- cubic palladium germanide (Pd3Ge) (Pm-3m): SevenNet-l3i5 (machine-learned potential) atomic volume 15 Å^3/atom
- rhombohedral ordered ZnS0.5Se0.5 (R3m), at 3 GPa: Stillinger-Weber (force field) atomic volume 21 Å^3/atom